Task: estimate the HSE06 result for AgCd$_2$GaS$_4$ (Pmn2$_1$, orthorhombic).
Answer: theoretical least direct gap 2.23 eV and theoretical band gap with spin-orbit coupling 2.22 eV
Measurements on AgCd2GaS4 (Pmn21) find an optical gap of 2.15 eV (orthorhombic, 300 K).

Task: estimate the r2SCAN result for AgNiO$_2$ (P1, triclinic).
Answer: bulk modulus 92 GPa

Task: estimate the HSE06+D3 result for Mg$_5$S$_4$Se (R3m, rhombohedral).
Answer: formation energy -1.64 eV/atom

Task: estimate the r2SCAN result for Ba$_3$NaO$_6$Ta (R$\bar{3}$c, rhombohedral) (elements: metals).
Answer: energy of the cheapest swap of two unlike atoms 1.94 eV